compound & symmetry & system & method & remark & result \\
\hline
cubic BAs & F-43m & Sb migration by the interstitial mechanism, path: the lowest for long-range travel, charge +1 & DFT-r2SCAN & not checked against measurements & ΔP$_{min}$, lowest principal value of the transition-state elastic dipole tensor less the orientational average of the ground-state one (P > 0 for expansion) -14.4 eV; ΔP$_{2}$ (ΔP$_{1}$ ≤ ΔP$_{2}$ ≤ ΔP$_{3}$), principal values of the saddle-point elastic dipole minus the orientation-averaged ground-state dipole, positive = expansive -9.5 eV; maximum eigenvalue of the elastic dipole difference P$_{saddle}$ − ⟨P$_{gs}$⟩, with ⟨ ⟩ the average over orientations (positive = expansive) 16.5 eV \\
F-terminated Ge(100)-(2×1) (one F per dimer atom) & - & etch step (*Ge)2(*GeF)GeF + Br2(g) → (*Ge)2GeBrF + *GeBrF (Br2 breaking the Ge-Ge dimer bond), 1.28 nm² surface cell & r2SCAN+rVV10 & a state is metallic, and so sensitive to the k-mesh; its electronic state is in doubt & Ge-Br distance at the TS (shorter of the two bonds formed) 2.45 Å; Ge-Br distance at the TS (longer of the two bonds formed) 3.36 Å; TS bond distance of the Br–Br bond cleaved in the reaction 2.59 Å; TS bond distance of the Ge–Ge bond cleaved in the reaction 2.86 Å \\
CuAu-I ordered InGaAs$_{2}$ & - & As vacancy next to a H interstitial ($\mathrm{V_{As}}$–$\mathrm{H_{i}}$), In and Ga in alternate (001) planes (the real alloy is mostly random), charge +2, C2v symmetry, local vibrational mode: the 3rd highest of 3, a bend or wag of H across its bonds to In and In & DFT-r2SCAN & the structure may be metastable in r2SCAN & harmonic wavenumber 558 cm^-1; harmonic vibrational frequency (64-site supercell, single k-point) 558 cm^-1; ω$_{harm}$ (defect H → D) 396 cm^-1 \\
gaseous Pd(NH2)(hfac)⁺ & - & doublet, cation of: amido(hexafluoroacetylacetonato)palladium & ωB97X-D3(BJ) & - & energy of zero-point vibrations 2.549 eV \\
gallium vacancy near the interface of SiO$_{2}$ with the two polar faces of Al$_{0.25}$Ga$_{0.75}$N & - & interface 1 (SiO$_{2}$ against metal-polar (0001) Al$_{0.25}$Ga$_{0.75}$N), 5.8 Å into Al$_{0.25}$Ga$_{0.75}$N, bonded to 4 N & DFT-HSE06 & one site in one model; not converged with the cell's size; an unsure charge correction; this method missed its lab check & Fermi level position above the Al$_{0.25}$Ga$_{0.75}$N VBM where the stable charge state changes between -1 and -2 1.70 eV; energy from the -1/-2 defect transition level up to the Al$_{0.25}$Ga$_{0.75}$N CBM 2.02 eV; trap energy E$_{T}$ − E$_{V}$ for the -1/-2 transition, with respect to the a-SiO$_{2}$ valence band 2.59 eV; thermodynamic transition level (-1/-2), energy below the conduction band minimum of amorphous SiO$_{2}$ 4.88 eV; Fermi level position above the Al$_{0.25}$Ga$_{0.75}$N VBM where the stable charge state changes between -2 and -3 2.15 eV; energy from the -2/-3 defect transition level up to the Al$_{0.25}$Ga$_{0.75}$N CBM 1.57 eV \\
reaction Ti(CH3CH(CH3)O)4* → Ti(CH3CH(CH3)O)3(CH3C(CH3)O)* + H* on Si-terminated C54-TiSi2(111) precovered with 8.8 Si per nm² & - & surface cell area 1.82 nm² & harmonic transition-state theory on RPBE//rev-vdW-DF2 & the barrier may be too high, as the path starts above the reactants' lowest state; the search may have missed a lower arrangement of the layer; may be too fast, as any rise to the separated fragments isn't counted & reactive sticking coefficient at 300 °C (log10) -23.0 \\
GeS$_{2}$ (amorphous) & - & reaction S-S + NH3 → S-NH2 + H-S of one molecule with one S-S bond, one 2.02 Å bond taken as representative, with the attacked S bonded to 1 S and 1 Ge and the leaving S bonded to 1 S and 1 Ge at an angle of 105° to the bond & r2SCAN+rVV10 & a learned potential made the glass & ZPE correction to the energy of the reactant complex (relative to the isolated molecule and pristine glass) 0.06 eV; zero-point energy correction to the reaction energy (relative to the free gas and the empty glass) 0.00 eV \\
Mo solute at a Σ27 [1$\bar{1}$0](115) symmetric tilt GB in FCC Cu & - & areal solute density 1/1.00 nm⁻² & RPBE & only its sign in r2SCAN was checked against measurements & Δ(2γ_int) per solute atom in the Rice-Wang model, solute at its most stable site on either fracture surface (negative = embrittling) 0.12 eV \\
tantalum carbide & Fm$\bar{3}$m, No. 225 & Na dissolved, chemical-potential range limited by precipitation of the pure elements or by vacancies forming spontaneously, without other compounds as competing phases & PBEsol on r2SCAN geometries & the same calculation in r2SCAN missed its lab check & Q (V_Ta mechanism, equilibrium, Ta-rich, from the most stable site) 8.92 eV; equilibrium activation energy Q for diffusion via Ta vacancies in the C-rich limit, measured from its lowest-energy site 8.49 eV \\
Te on P's site in free-standing monolayer phosphorene & - & - & rev-vdW-DF2 & depends on the cell's size; such values missed their lab check & trap level E$_{t}$ − E$_{v}$ (0/-) 0.91 eV; trap depth E$_{c}$ − E$_{t}$ (0/-) -0.13 eV; vacuum-referenced (0/-1) charge transition level -4.24 eV \\
Si$_{3}$Ge:V (P-4m2, [V] = 7.5×10²⁰ cm⁻³, 2.08% of Si sites) & - & chemically ordered alloy, supercell of neutral dopants, mm2 dopant site with 2 Si and 2 Ge nearest neighbors, lattice constants from undoped r2SCAN, SOC not included & HSE06 on r2SCAN geometries & not checked against measurements; another form is close in energy, and other methods may prefer it & height of the conduction valley at 0.33 of the Γ-to-Z distance above the conduction band minimum in the pristine host 0.179 eV; doping-induced change in the separation from the CB minimum of the conduction valley at 0.33 along Γ→Z -0.027 eV \\
monoclinic HfO2 & P21/c & Y on Hf's site next to Zr on Hf's site, charge +1, spin 1, about C1 symmetry, nucleus: Hf with 7 O at 2.08 to 2.15 Å, 2.15 Å from the atom with the most spin & r2SCAN on HSE06 geometries & the isotropic part lacks core polarization & isotropic component of the ¹⁷⁷Hf hyperfine tensor -19.4 MHz; ¹⁷⁷Hf dipolar HFC A$_{dip}$ (A∥ = A$_{iso}$ + 2A_dip) -0.13 MHz \\
hafnium silicate & I4$_{1}$/amd, No. 141 & Pd interstitial ($\mathrm{Pd_{i}}$), in the lowest-energy configuration along its migration path & DFT-r2SCAN & not checked against measurements & minimum principal component of the elastic dipole tensor, charge state +2, Fermi level at the valence band maximum (positive for expansion) 8.9 eV; intermediate principal double-force moment of the defect (elastic dipole, positive = expansive), charge +2, Fermi level at the top of the valence band 17.2 eV; maximum principal elastic dipole, charge +2, E$_{F}$ − E$_{VBM}$ = 0 (positive for expansion) 22.4 eV \\
isolated Rh adatom at the B-type step (triangular microfacet) on Pd(111) & - & - & DFT-PBEsol & the adatom is metastable, as it's lower once it enters or rearranges the surface & E$_{step}$ − E$_{terrace}$ (adatom at the lower step edge) -1.091 eV \\
Si3N4 on the polar faces of GaN & - & N vacancy (charge -1; 5.3 Å into the amorphous Si3N4 from the interface at the N face (000-1) of GaN; nearest its centre are Si at 1.3 Å, Si at 1.8 Å and Si at 1.9 Å) in a stack & PBEsol on HSE06 geometries & atoms' shifts narrowly missed their lab check; one small model of the interface & initial-state N 1s core-electron binding energy shift (ΔCEBE) induced by the defect on one atom lying 2.7 Å from its centre, the lower in value of 2 classes at that radius -0.33 eV; initial-state contribution to the defect-induced N 1s binding-energy shift ΔE$_{B}$ of an individual atom 2.7 Å from the defect center (algebraically higher of 2 distinct shifts at that distance) -0.18 eV; initial-state N 1s binding energy shift due to the defect, for a single atom 2.8 Å from the defect centre -0.63 eV; initial-state Si 2p core-electron binding energy shift (ΔCEBE) induced by the defect on one atom lying 2.9 Å from its centre, the lower in value of 2 classes at that radius -0.69 eV; initial-state contribution to the defect-induced Si 2p binding-energy shift ΔE$_{B}$ of an individual atom 2.9 Å from the defect center (algebraically higher of 2 distinct shifts at that distance) -0.51 eV; initial-state N 1s binding energy shift due to the defect, for a single atom 2.9 Å from the defect centre -0.94 eV \\
clean (10$\bar{1}$0) surface of AlN & - & Cl atom (bonded to N of the surface) of reacted Cl2 (split into Cl (on Al) and Cl (on N)), adsorbed at an areal density of 1.08/nm² & r2SCAN ΔSCF on r2SCAN+rVV10 geometries & not checked against measurements; other products may be lower & initial-state term of ΔE$_{B}$(Cl 2p3/2) relative to Cl bonded to Cl in gaseous Cl$_{2}$ 0.03 eV \\
ZB indium phosphide & - & Pt interstitial ($\mathrm{Pt_{i}}$), electrically neutral & DFT-r2SCAN & rough, as an atom is too loosely held to be harmonic & Pt–P stretching force constant for the 2 nearest P neighbors 5.5 eV/Å²; Pt–In stretching force constant for the nearest In atom 8.2 eV/Å²; Pt–P stretching force constant for the 3rd nearest P atom -0.1 eV/Å²; Pt–In stretching force constant for the 2nd to 3rd nearest In atoms 3.0 eV/Å² \\
the product complex of the gas-phase abstraction Ru(cod)(CO)3 + NH2 → Ru(cyclo[CH2CH2CHCHCH2CHCHCH])(CO)3 + NH3 & - & doublet; cod: 1,5-cyclooctadiene & PW6B95-D3(BJ)//ωB97X-D3(BJ) & not checked against measurements & ΔH_298 with respect to the isolated reactants -115.9 kJ/mol \\
Ba- and Nb-codoped o-ZrO$_{2}$ (Pca2₁), Ba at 6.25% and Nb at 12.5% of the cation sublattice & - & fully relaxed (zero stress), one Zr$_{26}$Nb$_{4}$Ba$_{2}$O$_{64}$ SQS realization, single ferroelectric domain, Voigt axes 1 ∥ long lattice vector and 3 ∥ P counted from fluorite & DFT (LDA) & not checked against measurements & piezoelectric stress constant e33 -1.62 C/m²; piezoelectric stress constant e31 -1.68 C/m²; piezoelectric stress constant e32 -2.20 C/m²; piezoelectric stress constant e15 -0.23 C/m²; piezoelectric stress constant e24 0.70 C/m² \\
amorphous Si$_{3}$N$_{4}$ with surface densities of 4.3 F per nm² and 4.3 NH per nm² & - & reacted WF6 (split into F5W (on N) and F (on Si)), adsorbed at an areal density of 0.86/nm² & r2SCAN on r2SCAN+rVV10 geometries & one small patch, and a learned potential made the glass; the surface is metastable, as it has a lower form; other products may be lower & adsorbate-induced vacuum level shift relative to the adsorbate-free surface 0.90 eV \\
the reaction Ni(CH2CHCH2)Cp(g) + 77/10 O2(g) → Ni(s) + 37/5 CO2(g) + 3/5 CO(g) + 5 H2(g) & - & - & rev-vdW-DF2 & this method missed its lab check, putting depositions too far uphill & reaction energy (electronic) -30.83 eV; reaction Gibbs energy at 200 °C with all gaseous species at partial pressures of 1 bar -33.68 eV; reaction Gibbs energy at 300 °C with all gaseous species at partial pressures of 1 bar -34.14 eV; reaction Gibbs energy at 400 °C with all gaseous species at partial pressures of 1 bar -34.61 eV \\
amorphous In-Ga-Zn-O (In:Ga:Zn = 1:3:6) & - & O atom (bonded to 4 Zn; 2.91 Å from the defect) at an O vacancy holding two H (charge 0; as two H on metals; the missing O was bonded to 1 Ga and 3 Zn; nearest metals Ga at 1.6 Å, Zn at 2.1 Å, Zn at 2.2 Å, Zn at 2.7 Å and Zn at 3.4 Å) & LAK on r2SCAN geometries & such values missed their lab check; a learned potential made the glass & ¹⁷O quadrupole coupling C_Q (eQV_zz/h) -1.25 MHz \\
surface step CH$_{2}$C* + O* → CHC* + OH* on the (100) face of rhodium & - & - & RPBE//rev-vdW-DF2 & - & activation barrier from reactants adsorbed at infinite separation 0.94 eV \\
Re_2 on monolayer h-BN & - & unreacted on the surface & r2SCAN+rVV10 & this method missed its lab check; the flat form may be barely stable, or a saddle & E(heaped or upright) − E(flat-lying) -0.17 eV \\